Simulation summary

RbCuTeSe3 (P2_1/m) was studied in r2SCAN+rVV10, where its mean atomic volume equals 28.0 A^3/atom.
In2GaSn2 (C2/m) was studied in DFT (r2SCAN), where its D(E_F) with spin-orbit interaction equals 0.46 per eV per atom.
Rb3SmY2Se6 (C2/m) was studied in r2SCAN+rVV10, where its m_e* along a equals 0.48 mₑ, its conduction-band effective mass along b equals 0.48 mₑ and its effective electron mass along c* equals 0.70 mₑ.
Within hybrid DFT (HSE06), Rb2Tl2Te3 (C2/m) is found to have a calculated lowest direct bandgap of 0.21 eV, a calculated band gap with SOC of 0.13 eV and a calculated smallest direct gap including spin–orbit coupling (SOC) of 0.16 eV.
Within DFT (r2SCAN), Ba3Bi2WO9 (P-3c1) is found to have an effective mass of holes in the a–b plane of 0.32 mₑ and a m_h* (∥ c) of 1.4 mₑ.
Within r2SCAN+U+rVV10, Tl2MnBr4Cl (P4/mmm) is found to have a Tl 6s orbital occupancy per atom of 2.0, an E_F-referenced center of mass of the occupied Tl 6s partial DOS of -3.75 eV, a Tl 6p orbital occupancy per atom of 0.8, a Mn 3d orbital occupancy per atom of 5.1, an E_F-referenced center of mass of the occupied Mn 3d partial DOS of -4.05 eV and a Br 4p orbital occupancy per atom of 5.4.
Mn2Pt3Ga (C2/m) was studied in DFT (r2SCAN), where its ΔE_f equals -0.72 eV atom⁻¹.
HgGaF6 (P-1) was studied in r2SCAN shifted to the HSE06 gap, where its index of refraction at 60° to the b-axis for a wavelength of 589 nm equals 1.48, its 589 nm refractive index for polarization 27° off the c-axis equals 2.32 and its real part of the refractive index at 589 nm with the electric field 34° off the a axis equals 2.60.
Sr4GeSe5 (I4) was studied in r2SCAN+rVV10, where its electron effective mass equals 0.44 mₑ.
Within DFT (r2SCAN), CaNiOTe (P2_1/m) is found to have a ∂E_g/∂p of -33.6 meV/GPa, a calculated band gap volume deformation potential of 2.33 eV, a calculated direct band gap deformation potential ∂E_g,dir/∂ln V of 1.25 eV, a d ln μ/d ln V of the magnetic moment μ of 0.72 and a B of 69.3 GPa.
Within DFT (r2SCAN), Zr4NiPt (I422) is found to have a shear modulus of elasticity of 19.3 GPa, a Young's modulus (Y) of 55.3 GPa, a lateral contraction ratio ν of 0.43, a D_calc of 8.85 g/cm3, a B of 135 GPa and an A_U of 4.4.
Within DFT (r2SCAN), CaMgPd (P-62m) is found to have an ω_p of 4.38 eV, an RMS Fermi velocity of 6.92 ×10⁵ m/s, an electrical resistivity times electron MFP of 18.5 ×10⁻¹⁶ Ω m², a lowest plasma frequency ω_p of 4.19 eV, a maximum plasma energy ħω_p of 4.47 eV and a ρλ along the most favorable axis of 18.1 ×10⁻¹⁶ Ω m².
Within hybrid DFT (HSE06), C22H12S2 (P1) is found to have a calculated energy band gap of 1.88 eV.
La2Pd2Al (Immm) was studied in DFT (r2SCAN), where its mean Bader effective charge Q_B of La equals 1.32 e, its mean Bader effective charge Q_B of Pd equals -1.43 e and its mean Bader effective charge Q_B of Al equals 0.22 e.
Ba2CeF8 (C2/m) was studied in DFT (r2SCAN), where its electron effective mass equals 30.00 mₑ.
Mg3Zr5 (Pmm2) was studied in DFT (r2SCAN), where its Zr 4d partial density of states at the Fermi level per eV per Zr atom equals 0.98.